- PbIn₂F₄ (I4/mmm, no. 139): r2SCAN+rVV10 shifted to the HSE06 gap computed absorption onset relative to the band gap 1.38 eV, optical absorption edge at 10 μm⁻¹ (direct transitions only) 2.71 eV, direct absorption coefficient at 589 nm 0.00 per μm, limiting efficiency of a 0.5-micrometre-thick solar cell based on the direct absorption spectrum 4.1 %
- Tl2ThAs2O6 (C2/m): r2SCAN+rVV10 shifted to the HSE06 gap refractive index at 589 nm at 23° to the c axis 2.09, real part of the refractive index for E ∥ b at 589 nm 2.11, RI at 589 nm (vibration direction 13° from a) 2.15
- Mg2CrTaN4 (P2/m): r2SCAN meta-GGA compression modulus 214 GPa
- KGe2SbBr8 (P-1): r2SCAN+rVV10 Bader partial charge averaged over K sites 0.84 e, Bader partial charge averaged over Ge sites 1.02 e, Bader partial charge averaged over Sb sites 1.43 e, Bader partial charge averaged over Br sites -0.54 e